Crystal & Symmetry & Case & Method & Remark & Result & observed \\
\hline
LaCu$_2$SnSb & - & (110)-oriented slab, ~9 Å thick ({100} of the parent tetragonal lattice), outermost Cu replaced by Au & r2SCAN & - & average DOS within approximately ±0.2 eV of the Fermi level 0.392 states/eV per atom & - \\
HgSbP & P3m1 & (11$\bar{2}$0)-oriented surface, film thickness 3.8 Å & PBEsol+D3 & - & IP 4.65 eV & - \\
Cs$_2$AgF$_4$ & I4/mmm & (001)-oriented surface, film thickness 14.4 Å & optPBE-vdW & - & E$_{vac}$ − E$_F$ 4.36 eV & - \\
MgAgSn & F$\bar{4}$3m & - & HSE06 & - & average DOS within approximately ±0.2 eV of the Fermi level 0.314 states/eV per atom; average Fermi velocity 11.28 10⁵ m/s & - \\
At2Br & C2 & - & LDA & - & frequency of the lowest Γ-point optical mode (negative values denote imaginary frequencies) 18.03 cm^-1 & - \\
Ca$_2$Pd$_2$Cu & - & (100)-oriented slab, slab thickness of about 7 Å, indexed in the ordered cell, Ca atoms nearest the surface replaced with Sr & r2SCAN & - & average DOS within approximately ±0.2 eV of the Fermi level 0.366 states/eV per atom & - \\
Cs₂AgIrCl₆(110) slab & Fm-3m & 10.7 Å slab & r²SCAN+SOC & doubtful: it includes the strain energy of another functional's geometry & surface formation energy 0.29 J m⁻² & - \\
Sr$_2$PdCuAs$_2$ & P$\bar{6}$m2 & - & r2SCAN & - & volume 23.1 Å3/atom & - \\
Ni$_3$Fe & P6$_3$/mmc & manganese-on-iron substitution ($\mathrm{Mn_{Fe}}$), 1/6 substitution & HSE06 & - & average DOS within approximately ±0.4 eV of the Fermi level 0.240 states/eV per atom; DOS spin polarization near E$_F$ -19.70 %; net spin magnetic moment per cell 34.17 μ_B; largest local magnetic moment (spin contribution) 3.923 μ_B & - \\
WRhPt14 & P4/mmm & neutral Pt vacancy (site 1 of 5), 32-atom cell & r2SCAN & - & average DOS within approximately ±0.4 eV of the Fermi level 1.199 states/eV per atom & - \\
TaIrNiZn & I-4m2 & (100) surface, 3.9 Å film & MVS & - & calculated band gap 0.00 eV & - \\
chalcopyrite copper aluminum diselenide & - & tin-on-selenium substitution ($\mathrm{Sn_{Se}}$), 1/16 substitution & HLE16 & doubtful & calculated largest energy gap near the Fermi level 0.380 eV & undoped CuAlSe2 (I-42d): band gap 2.67 eV (direct) \\
CsH$_2$I & Pmmn & (100)-oriented surface, film thickness 10.8 Å & PBEsol & - & surface formation energy 0.12 J m⁻² & - \\
ScV2Ga4 & I4/mmm & neutral V-on-Sc antisite, 28-atom cell, from the pure elements & MACE-MPA-0 (machine-learned potential) & - & formation enthalpy 1.89 eV & - \\
AgNi2AsO6 & R3 & - & HSE06 & - & calculated largest energy gap near the Fermi level 1.643 eV; calculated gap between the highest occupied and lowest unoccupied levels 1.643 eV; largest local magnetic moment (spin contribution) 1.729 μ_B & - \\
CsCl-type zirconium cobalt & - & (110)-oriented surface, film thickness 13.3 Å & PBEsol+DMFT & not the ground state & largest persistent d-electron local moment in the paramagnet 0.561 μ_B; largest instantaneous d-shell moment m$_{inst}$ 1.530 μ_B; quasiparticle mass enhancement 1/Z 1.632 & - \\